Computed values

With r2SCAN+U+rVV10 shifted to the HSE06 gap, we obtain for Br5K2V (C2, monoclinic) an optical absorption edge at 1 μm⁻¹ (direct transitions only) of 3.17 eV, a computed absorption onset energy minus bandgap of 0.05 eV, an optical absorption edge at 10 μm⁻¹ (direct transitions only) of 4.08 eV, a 589 nm absorption coefficient due to k-conserving transitions of 0.00 per μm and an ideal solar cell efficiency η (thickness L = 0.5 μm, direct absorption) of 1.3 %.

With r2SCAN shifted to the HSE06 gap, we obtain for CaFNSr (R3m, rhombohedral) an optical absorption edge at 1 μm⁻¹ (direct transitions only) of 2.91 eV, a computed absorption onset energy minus bandgap of 0.06 eV, an optical absorption edge at 10 μm⁻¹ (direct transitions only) of 3.30 eV, a 589 nm absorption coefficient due to k-conserving transitions of 0.00 per μm and an ideal solar cell efficiency η (thickness L = 0.5 μm, direct absorption) of 5.5 %.

Calculations on FeKNa4O4 (Pbca, orthorhombic) with r2SCAN+U shifted to the HSE06 gap yield an optical absorption edge at 1 μm⁻¹ (direct transitions only) of 3.64 eV, a computed absorption onset energy minus bandgap of 0.04 eV, an optical absorption edge at 10 μm⁻¹ (direct transitions only) of 5.03 eV, a 589 nm absorption coefficient due to k-conserving transitions of 0.00 per μm and an ideal solar cell efficiency η (thickness L = 0.5 μm, direct absorption) of 0.7 %.

Calculations on strontium stannate (SrSnO3) (P2_1/c, monoclinic) with r2SCAN shifted to the HSE06 gap yield an optical absorption edge at 1 μm⁻¹ (direct transitions only) of 4.34 eV, a computed absorption onset energy minus bandgap of 0.20 eV, an optical absorption edge at 10 μm⁻¹ (direct transitions only) of 5.13 eV, a 589 nm absorption coefficient due to k-conserving transitions of 0.00 per μm and an ideal solar cell efficiency η (thickness L = 0.5 μm, direct absorption) of 0.0 %.

Calculations on Sr2ZnCoO2S2 (P3m1) with r2SCAN shifted to the HSE06 gap yield an optical absorption edge at 1 μm⁻¹ (direct transitions only) of 3.51 eV, a computed absorption onset energy minus bandgap of 0.00 eV, an optical absorption edge at 10 μm⁻¹ (direct transitions only) of 3.78 eV, a 589 nm absorption coefficient due to k-conserving transitions of 0.00 per μm and an ideal solar cell efficiency η (thickness L = 0.5 μm, direct absorption) of 1.2 %.

Calculations on Cu2F8InK (I422, tetragonal) with r2SCAN shifted to the HSE06 gap yield an optical absorption edge at 1 μm⁻¹ (direct transitions only) of 5.49 eV, a computed absorption onset energy minus bandgap of 0.03 eV, an optical absorption edge at 10 μm⁻¹ (direct transitions only) of 5.70 eV, a 589 nm absorption coefficient due to k-conserving transitions of 0.00 per μm and an ideal solar cell efficiency η (thickness L = 0.5 μm, direct absorption) of 0.0 %.

With r2SCAN shifted to the HSE06 gap, we obtain for AmF7Ge (P2_1, monoclinic) an optical absorption edge at 1 μm⁻¹ (direct transitions only) of 3.66 eV, a computed absorption onset energy minus bandgap of 0.00 eV, an optical absorption edge at 10 μm⁻¹ (direct transitions only) of 7.58 eV, a 589 nm absorption coefficient due to k-conserving transitions of 0.00 per μm and an ideal solar cell efficiency η (thickness L = 0.5 μm, direct absorption) of 0.6 %.

With r2SCAN shifted to the HSE06 gap, we obtain for Ba2Ge4La2O13 (C2/c, monoclinic) an optical absorption edge at 1 μm⁻¹ (direct transitions only) of 5.80 eV, a computed absorption onset energy minus bandgap of 0.18 eV, an optical absorption edge at 10 μm⁻¹ (direct transitions only) of 6.62 eV, a 589 nm absorption coefficient due to k-conserving transitions of 0.00 per μm and an ideal solar cell efficiency η (thickness L = 0.5 μm, direct absorption) of 0.0 %.